Computed values

Formula	System	Method	Remark	ΔE_r (each adsorbed species calculated separately) [eV]
decomposition of *HCOOH to *HCO and *OH on CO-modified Ir(111) (CO coverage 7.8 nm⁻²)	periodic surface cell of 1.03 square nanometres	optB88-vdW//rev-vdW-DF2	not checked against measurements; the layer rearranges into a higher form than its reference, and a lower one may exist	0.47